Compound	Symmetry	Case	Theory	Remark	Result
NiPt	P3m1	(11-20) surface, 8.0 Å film	HSE06	doubtful	work function φ 4.55 eV
TiTaAl4	I-4m2	Ga on the Al site (next to 8 Al and 4 Ti), 1 in 16	MVS	-	density of states N(E) averaged over approximately E_F ± 0.4 eV 0.420 states/eV per atom
Ta6RhPt5	Immm	(001)-oriented surface, 11.8 Å film	PET-OMat-S (machine-learned potential)	-	surface energy per unit area 2.45 J m-2
SnSeTe	C2/m	(100) surface, 5.8 Å film	PBEsol	-	work function φ 5.38 eV
Fr2PdH6	Fm-3m	neutral H-site vacancy, 36-atom cell	r2SCAN+D3(BJ)	-	net spin magnetisation per cell 1 Bohr magnetons
Ta8VMo3	I4mm	-	r²SCAN	-	crystal density 14.57 g/cm³; mean nearest-neighbour (NN) spacing 2.773 Å; a-axis length 4.565 Å; cell parameter along the c axis 19.54 Å; average distance from Mo to its 8 nearest neighbors 2.774 Å; average distance from V to its 8 nearest neighbors 2.770 Å
HfVO4	C2/m	(100) surface, 6.0 Å film	PBEsol	-	surface energy per unit area 0.62 J m-2
NbW2AlN4	Pm	neutral N-site vacancy (site 1 of 4), 32-atom cell	HSE06	doubtful: the average over energy may be far from the value at the Fermi level itself, and can even change the other way	density of states N(E) averaged over approximately E_F ± 0.4 eV 0.226 states/eV per atom
Hf2IrAl3	P63/mmc	neutral Al-site vacancy, 36-atom cell, from the pure elements	PBEsol	-	defect formation energy 2.62 eV
CuAg3Zn2Sn2S8	P1	-	PET-OMat-S (machine-learned potential)	-	VRH shear modulus G 17.96 GPa; isotropic Young's modulus in the Voigt–Reuss–Hill (VRH) scheme 48.46 GPa; highest zone-center phonon frequency of the computed cell 335.6 cm^-1; energy of mixing ΔE_mix (reference states: Cu2ZnSnS4 and Ag2ZnSnS4, both in space group Pmc21) 5.284 meV per atom; Voigt-Reuss-Hill Poisson ratio ν_VRH 0.349; longitudinal sound velocity v_l (polycrystalline) 4.101 km/s
Al6PAs3Sb2	Pm	-	r²SCAN	-	a-axis length 7.115 Å; b 4.109 Å; cell parameter along the c axis 10.06 Å
alpha-Ti3C2Si	-	Ga on the Si site, 1 in 8	r²SCAN	-	substitutional energy -0.05 eV
TaWN	P4/nmm	Sb on the Ta site, 1 in 8	r2SCAN+SOC	-	density of states N(E) averaged over approximately E_F ± 0.4 eV 0.253 states/eV per atom
La4Ga2Al	R-3m	(10-11)-oriented surface, 13.3 Å film	SOGGA	-	density of states N(E) averaged over approximately E_F ± 0.2 eV 0.897 states/eV per atom
Tl2Cu2SnSe4	Fmm2	(110)-oriented surface, 16.0 Å film	LDA	doubtful: the cells may differ in a second way, such as a distortion that only some of them made, so their differences needn't come from the stated change	conduction band minimum below the vacuum level 4.73 eV
CdCoOS	P4/nmm	(100)-oriented surface, 11.2 Å film	LDA	-	density of states N(E) averaged over approximately E_F ± 0.2 eV 0.723 states/eV per atom; spin polarization ratio near the Fermi energy -48.82 %; maximum site-projected spin moment 2.064 Bohr magnetons
CsSrBiBr6	P312	(11-20)-oriented surface, 7.6 Å film	PBEsol	-	calculated smallest valence-to-conduction band gap at the same k-point 3.529 eV
Pd2TeSe6	P-31m	-	r²SCAN	-	a-axis length 6.637 Å; cell parameter along the c axis 5.178 Å
LaNi4Cu	P-6m2	Mn on the Cu site, 1 in 6	PBEsol+DMFT	-	largest persistent d-electron local moment in the paramagnet 3.501 Bohr magnetons; largest equal-time local magnetic moment of any d shell 3.660 Bohr magnetons
rock-salt tin(II) selenide	-	Te on the Sn site, 1 in 16	HSE06	-	calculated ε(lowest unoccupied) − ε(highest occupied) 0.000 eV
Au5Zn2	C2/c	(001)-oriented surface, 7.3 Å film	HSE06	-	work function φ 4.89 eV
ordered Si3.5Ge2.5C	C2	-	LDA	-	calculated max. energy gap near E_F 0.430 eV; calculated ε(lowest unoccupied) − ε(highest occupied) 0.430 eV
Ba5SnS6	C2/m	(010)-oriented surface, 19.9 Å film	r2SCAN+SOC	-	ionisation energy 3.13 eV
Mg3TiNi4	P4/mmm	Fe on the Ni site (9-fold site), 1 in 16	r2SCAN+rVV10	-	density of states N(E) averaged over approximately E_F ± 0.4 eV 0.560 states/eV per atom